Calculated properties

compound & system & functional & remark & overall reaction energy per atom removed [eV] \\
\hline
(100) HfF$_4$ surface & reaction Hf* + 4 F* + 4 H2O(g) → Hf vacancy + Hf(OH)4(g) + 4 HF(g) at a top Hf atom (originally bonded to 6 F), 1.52 nm² surface cell & ωB97M-V//r²SCAN+rVV10 & r2SCAN+rVV10 missed its lab check on which materials etch & 5.80 \\